Simulation summary

Crystal & Symmetry & System & Method & Remark & me* [m_e] \\
\hline
MgO₂Zn & Pmmn & ε = +3.6% along [001], all other strain components zero & DFT (PBE) & - & 0.24 \\
LaYO3 & P3m1 & +4.5% biaxial strain in the (10-10) plane, other dimensions held & r2SCAN meta-GGA & - & 0.96 \\
lanthanum tantalate & P4̄m2 & pressure: 4.5 GPa & DFT (PBEsol) & - & 0.79 \\
zinc metasilicate & Imm2 & - & DFT (PBEsol) & - & 0.33 \\
In2AlGaO6 & R3 & - & DFT (PBEsol) & - & 0.23 \\
yttrium niobate & I4̄m2 & - & r2SCAN meta-GGA & doubtful & 0.51 \\
PbS₂Zn & P3m1 & - & DFT (PBE) & - & 0.45 \\
Y2HfSiO7 & Cm & - & r2SCAN meta-GGA & - & 0.49 \\